{"compound": "YSc2Al", "space_group": "P4mm, #99", "method": "PET-OMat-S (machine-learned potential)", "remark": "without LO-TO splitting", "highest optical phonon frequency at Γ [cm⁻¹]": 245}
{"compound": "Na2ZnGeO4", "space_group": "Pc, #7", "system": "neutral O self-interstitial, 32-atom host supercell, chemical potentials taken from the elemental phases", "method": "rMS-RPBEl", "remark": "doubtful: it includes the strain energy of another functional's geometry", "E_form [eV]": 1.83}
{"compound": "M'-LuTaO4", "method": "r2SCAN meta-GGA", "bulk elastic modulus [GPa]": 149}
{"compound": "Rb2RhF6", "space_group": "P-3m1", "system": "(11-20) surface, 11.8 Å film", "method": "r2SCAN+D3(BJ)", "maximum atom-resolved spin moment [μB]": 0.683}
{"compound": "Sc3AsTe2", "space_group": "C2/c, #15", "method": "r2SCAN meta-GGA", "electronic density of states near the Fermi level (within about 0.4 eV) [states/eV per atom]": 0.542}
{"compound": "zinc blende InN", "system": "Er substitutional on In, 1/16 substitution", "method": "HSE06 hybrid DFT", "calculated largest gap near E_F [eV]": 0.827, "calculated HOMO-LUMO gap [eV]": 0.827, "cell spin magnetic moment [μB]": 3, "maximum atom-resolved spin moment [μB]": 2.975, "experiment": "undoped InN (zincblende, F-43m): band gap 0.61 eV (direct)"}
{"compound": "Ag6InAl", "space_group": "R-3", "system": "(11-20) surface, 11.5 Å film", "method": "r2SCAN meta-GGA", "mean nearest-neighbour distance [Å]": 2.693, "film thickness t from the outermost nuclear positions [Å]": 10.04, "shortest interatomic distance d_min [Å]": 2.609}
{"compound": "SrBeAsH (11-20) surface", "space_group": "P3m1, #156", "system": "7.9 Å thick layer", "method": "DFT (PBEsol)", "γ_surf [J/m2]": 0.89}
{"compound": "Ga2PSb (11-20) surface", "space_group": "P3m1, #156", "system": "6.1 Å thick layer", "method": "DFT (PBEsol)", "γ_surf [J/m2]": 0.53}
{"compound": "CdZnTe2", "space_group": "P3m1, #156", "system": "vanadium substitutional on Zn, 1/9 substitution", "method": "SevenNet-l3i5 (machine-learned potential)", "ΔE_sub [eV]": 1.24}
{"compound": "SrPtZn (11-20) surface", "space_group": "P6_3/mmc, #194", "system": "8.7 Å thick layer", "method": "r2SCAN meta-GGA", "remark": "doubtful", "electronic density of states near the Fermi level (within about 0.2 eV) [states/eV per atom]": 0.360}
{"compound": "K2HOBr (100) surface", "space_group": "P2_1/m, #11", "system": "6.3 Å thick layer", "method": "DFT (PBEsol)", "E_vac − E_CBM [eV]": 1.12}
{"compound": "Mg2NiBr6", "space_group": "C2/m", "system": "S substituting for Br (next to 2 Mg and 1 Ni), 1 in 18", "method": "PET-OMat-S (machine-learned potential)", "remark": "doubtful: it includes the strain energy of another functional's geometry", "ΔE_sub [eV]": 1.79}
{"compound": "SnGe4S3Te2", "space_group": "R3m", "method": "DFT (PBEsol)", "a-axis lattice constant [Å]": 3.985, "unit-cell parameter c [Å]": 49.90, "density ρ [g cm⁻³]": 5.521, "mean nearest-neighbour distance [Å]": 2.709, "shortest interatomic distance d_min [Å]": 2.600}
{"compound": "ScTeI", "space_group": "Pmmn, #59", "system": "free-standing 2D crystal, number of layers: 3", "method": "r2SCAN+D3(BJ)", "energy of cleavage [J/m2]": 0.25}
{"compound": "YGe2NbO6", "space_group": "Amm2", "method": "SOGGA", "remark": "doubtful: it includes the strain energy of another functional's geometry", "formation energy [eV/atom]": -2.23}